Computed values

With SevenNet-l3i5 (machine-learned potential), we obtain for BaCu2Si (Pmmn) a bulk elastic modulus of 53 GPa.
Calculations on CsNaCdSe2 (I-4m2) with PET-OMAD-S (machine-learned potential) yield a bulk elastic modulus of 21 GPa.
With HSE, we obtain for Ni3Cu2Ga (P2/m) (remark: doubtful: it relaxed to a cell whose proportions differ from the given one's by over 8%) an electronic density of states near the Fermi level (within about 0.4 eV) of 0.285 states/eV per atom.
Calculations on cubic caesium potassium antimonide (-3% (001) biaxial strain, out-of-plane dimension fixed) with r²SCAN yield a strain energy of 8.729 meV/atom and an average in-plane stress (σxx + σyy)/2 (tensile > 0) of -1.191 GPa.
Calculations on RhCuAg4 (Pmmm) with GGA-PBEsol yield an average volume per atom of 15 Å^3/atom.
With GGA-PBEsol, we obtain for LaMoO4 (C2/c) a net magnetic moment μ of 0.2 μB per atom.
Calculations on ZnCdTi4O10 (Amm2) with SevenNet-0 (machine-learned potential) yield a polycrystalline shear modulus in the Voigt-Reuss-Hill approximation of 19.50 GPa, a modulus of elasticity (Hill average) of 54.21 GPa, a largest normal-mode wavenumber at the simulation cell's Brillouin-zone center of 940.5 cm^-1, a ZnTi2O5–CdTi2O5 mixing energy (Cmcm endmembers as reference) of 7.992 meV/atom, a polycrystalline Poisson's ratio ν (Hill average) of 0.390 and a polycrystalline longitudinal sound velocity of 5.322 km/s.
With WC, we obtain for Sr2CaSe3 (P-3m1) a me* of 0.39 m_0.
With SevenNet-0 (machine-learned potential), we obtain for BeGa2SiN4 (I-42m) (remark: without LO-TO splitting) a highest-frequency Γ mode without LO–TO splitting of 773 cm^-1.
Calculations on In2Ga2SbAs3 (Cm) with GGA-PBEsol yield an average volume per atom of 27 Å^3/atom.
With r²SCAN, we obtain for Rb5KO2Te (P4/mmm) (remark: without LO-TO splitting) a highest-frequency Γ mode without LO–TO splitting of 296 cm^-1.
Calculations on Zn6SeSTe4 (I222) (biaxially strained by -1.6% in the (010) plane) with r²SCAN yield a strain energy of 4.433 meV/atom and an average in-plane stress (σxx + σyy)/2 (tensile > 0) of -1.923 GPa.